We ran DFT (r2SCAN) on Cl replacing O (3-fold site) in OsCsNO3 [Pnma] (1 of 12 replaced) and found that its theoretical widest gap near the Fermi level is 1.997 eV and its theoretical gap between filled and empty levels is 0.796 eV. When the (100) surface of NiAl2 [C2/m] (6.4 Å film) is calculated with DFT (LDA) (remark: doubtful: it includes the strain energy of another functional's geometry), the surface energy is 1.37 J/m². We ran RS-DDH on As substituting for S (next to 3 Ba, 1 Ca and 2 Sr) in Ba2SrCaS4 [P2/m] (1 in 16) (remark: doubtful: differences from other cells or methods may come from unequal k-meshes, smearings or other settings) and found that its largest spin moment on one atom is 0.348 μB. We ran DFT (r2SCAN) on Mo substituting for Ru in Sc3Ru2Co [C2/m] (1 in 8) and found that its density of states within about 0.4 eV of the Fermi level is 0.639 states/eV per atom. When PbSnSr2H12 [R-3] is calculated with HSE06+BSE, the median energy of the optical transitions is 4.950 eV. We ran DFT (r2SCAN) on neutral H in an interstitial position in HgNaCsS2 [C2/m] (relative to the pure elements, supercell of 30 atoms) and found that its formation energy is 1.32 eV. We ran AM05 on a (10-10)-oriented Y3PTe2 surface [P-3m1] (3.6 Å thin film) (remark: doubtful) and found that its density of states within about 0.2 eV of the Fermi level is 0.758 states/eV per atom. We ran DFT-PBEsol on a (11-20)-oriented In5Te2Se2S surface [R3m] (4.2 Å thin film) and found that its density of states within about 0.2 eV of the Fermi level is 0.147 states/eV per atom. When the (001) surface of low-temperature orthorhombic NaCN [Pmmn] (19.4 Å film) is calculated with hybrid DFT (HSE06), the theoretical band gap is 6.08 eV. We ran hybrid DFT (HSE06) on a (110)-oriented RhTa5 surface [P4/mmm] (6.9 Å thin film) and found that its density of states within about 0.2 eV of the Fermi level is 0.812 states/eV per atom. We ran rMS-RPBEl on Sn2CuMnS6 [Pm] (remark: doubtful: it includes the strain energy of another functional's geometry) and found that its formation energy is -0.24 eV per atom. When the (100) surface of Y2Cu2O5 [C2/m] (11.5 Å film) is calculated with DFT (r2SCAN), the surface energy is 0.78 J/m². When W replacing Mo (next to 8 Ge and 2 Si) in MoGeSi [P4/mmm] (1 of 8 replaced) is calculated with DFT (r2SCAN), the density of states within about 0.4 eV of the Fermi level is 0.153 states/eV per atom. When a (100)-oriented SnPtS surface [Pca2_1] (6.1 Å thin film) is calculated with DFT (r2SCAN), the surface energy is 0.65 J/m². When Ge substituting for Al (8-fold site) in Ir5ZnAl4 [P4/mmm] (1 in 16) is calculated with mBEEF, the density of states within about 0.4 eV of the Fermi level is 0.214 states/eV per atom. When neutral B in an interstitial position in Ir7Si [Fm-3m] (simulation box of 32 atoms) is calculated with HSEsol, the density of states within about 0.4 eV of the Fermi level is 0.496 states/eV per atom.